First-principles data

orthorhombic tridymite (silicon(IV) oxide) in C2221, no. 20, +4.5% [010] uniaxial strain, lateral dimensions fixed / DFT-PBEsol / electron effective mass m* 0.56 m₀ [lab value: SiO2 (amorphous): electron mass 0.5 m_e (film, tunnelling effective mass, thermally grown thin oxide, Fowler-Nordheim tunnelling)]
rutile titanium(IV) oxide in P42/mnm, no. 136 / SevenNet-l3i5 (machine-learned potential) / energy difference ΔE relative to the anatase polymorph 31.25 meV/atom
Sc4InN5 in R-3m, no. 166 / PET-OMat-S (machine-learned potential) / average volume per atom 11.8 Å³/atom
In2GeSiO7 in Cm, no. 8, +1.5% (100) biaxial strain / DFT-PBE / average volume per atom 13.1 Å³/atom
TiBiMn2O6 in R3, no. 146 / revPBE / DOS at the Fermi level 0.486 states/eV per atom / DOS spin polarization near EF -100 % / largest single-site spin moment (m_max) 4.406 μB
FeCoNi2 in F-43m, no. 216 / rSCAN / net spin moment 1.48 μB per atom
MgSiN2 (magnesium silicon nitride) in P3m1, no. 156 / DFT-r2SCAN / lowest optical phonon frequency at Γ (imaginary shown as negative) 219.1 cm^-1
BaMo6S8 in R-3, no. 148, -0.8% (0001) biaxial strain / WC (remark: doubtful) / near-Fermi-level density of states (DOS, window half-width ≈ 0.4 eV) 0.469 states/eV per atom
BaMnO3 (barium manganese trioxide) in P63mc, no. 186 / DFT-PBEsol / largest single-site spin moment (m_max) 2.687 μB [lab value: BaMnO3 (hexagonal, P63/mmc): ordered moment 3 μB (for Mn, 1.8 K)]
GeBiSb3Se7 in P3m1, no. 156 / PET-OMAD-S (machine-learned potential) (remark: doubtful: it includes the strain energy of another functional's geometry) / enthalpy of formation -0.25 eV per atom
ReMoS2Se2 in P3m1, no. 156 / PBE+D3(BJ) / density 7.682 g/cm³ / mean NN distance 2.438 Å / a-axis length 3.183 Å / cell parameter along the c axis 12.42 Å / average Re-site bond length (6 nearest neighbors) 2.472 Å
FeCo2Ni in P-6m2, no. 187 / EAM (force field) / shear modulus (VRH average) 56.62 GPa / VRH-averaged elastic modulus E 152.5 GPa / C11 247.0 GPa / C12 157.4 GPa / C13 94.00 GPa / C33 306.1 GPa